Computed values

| Compound | Space group | Method | Remark | Highest phonon wavenumber at q = 0 (without LO–TO splitting) [cm-1] |
|---|---|---|---|---|
| Pb₅Ge₂Si₅ | P3m1, trigonal | PET-OMat-S (machine-learned potential) | without LO-TO splitting | 491 |